Computed values

compound & system & method & remark & 0→1 transition wavenumber (Morse oscillator estimate) [cm-1] \\
\hline
Q³ α-cristobalite SiO2(101) surface (4.9 SiOH nm⁻²) & band of the O-H stretch of weakly hydrogen-bonded OH bonded to Si (one mode per cell) at the reacting site before the step O-SiMe3* + ZrCp(NMe2)3 → O-Zr(C5H5)(NMe2)2* + SiMe3(NMe2) (earlier: SiMe3(NMe2) binds at O-H and loses NMe2 as HNMe2), 1.6 nm² supercell & r2SCAN+rVV10 & such values missed their lab check in r2SCAN+rVV10; rough for a hydrogen-bonded group & 3497 \\